Simulation summary

TaC (Fm-3m), interstitial Nb / RPBE on r2SCAN geometries (remark: not checked against measurements) / heat of solution of Nb from bulk niobium 11.42 eV
an extra Ag atom in borosilicate glass with four B to 15 Si, charge +1, Fermi level at mid-gap, mean over cells' lowest sites / HSE06 on r2SCAN geometries (remark: not checked against measurements; the glass is a bond-switching model) / dissolution energy with respect to a free Ag atom -0.91 eV